First-principles data

GeNi5Sn (P4/mmm) by DFT (r2SCAN) -> cell parameter a 3.730 Å, cell parameter along the c axis 6.424 Å
1T-HfSe2 (P-3m1) by r2SCAN+D3(BJ) -> cell parameter a 3.744 Å, cell parameter along the c axis 6.199 Å; vs experiment: a = 3.75, c = 6.16 Å (X-ray diffraction)
C6Si5Sn (R3), P at the C position (site 2 of 4), on 1 of 24 sublattice sites by DFT (r2SCAN) -> cell parameter a 5.505 Å, cell parameter along the c axis 15.69 Å, mean distance between the dopant and its 4 nearest neighbours 2.201 Å, relative change in volume per atom 2.439 %
double perovskite CoO6Sr2Te, Ni at the Co position, on 1 of 4 sublattice sites by DFT (r2SCAN) -> cell parameter a 5.638 Å, unit-cell parameter b 5.606 Å, cell parameter along the c axis 9.720 Å, mean distance between the dopant and its 6 nearest neighbours 2.080 Å, relative change in volume per atom -0.376 %
hexagonal HgO, Sb at the Hg position, on 1 of 12 sublattice sites by r2SCAN+rVV10 -> cell parameter a 3.536 Å, cell parameter along the c axis 8.759 Å
Ga3InSe2Te2 (R3m), Zn at the Ga position (next to 1 Ga and 3 Se), on 1 of 12 sublattice sites by r2SCAN+D3(BJ) -> cell parameter a 3.991 Å, cell parameter along the c axis 49.10 Å, mean distance between the dopant and its 4 nearest neighbours 2.486 Å, relative change in volume per atom -1.190 %
KRhTe2 (R3m) by DFT-PBEsol -> cell parameter a 4.078 Å, cell parameter along the c axis 22.90 Å, theoretical density 6.001 g/cm³, ⟨dNN⟩ 2.868 Å, shortest interatomic contact 2.670 Å
As3InRh4Sr2 (C222), Ru at the Rh position (site 2 of 3), on 1 of 12 sublattice sites by DFT (r2SCAN) -> cell parameter a 6.029 Å, unit-cell parameter b 6.036 Å, cell parameter along the c axis 10.59 Å, mean distance between the dopant and its 4 nearest neighbours 2.484 Å, relative change in volume per atom -0.116 %
SnH2F2 (P21), In substituting for Sn, 1 in 6 by rVV10 -> cell parameter a 5.250 Å, unit-cell parameter b 5.218 Å, cell parameter along the c axis 5.674 Å, mean distance between the dopant and its 4 nearest neighbours 2.196 Å, relative change in volume per atom -1.101 %
GaGe2Ni2 (Pmmn) by DFT (r2SCAN) -> cell parameter a 4.025 Å, unit-cell parameter b 4.118 Å, cell parameter along the c axis 8.402 Å, theoretical density 7.924 g/cm³, ⟨dNN⟩ 2.449 Å, shortest interatomic contact 2.443 Å
2H-NbS2, W at the Nb position, on 1 of 8 sublattice sites by r2SCAN+D3(BJ) -> cell parameter a 3.313 Å, cell parameter along the c axis 11.95 Å, mean distance between the dopant and its 6 nearest neighbours 2.424 Å, relative change in volume per atom -0.801 %
As2NiY2 (P6_3/mmc), Er at the Y position, on 1 of 12 sublattice sites by DFT-PBEsol -> cell parameter a 4.047 Å, cell parameter along the c axis 14.11 Å, mean distance between the dopant and its 9 nearest neighbours 2.951 Å, relative change in volume per atom 0.033 %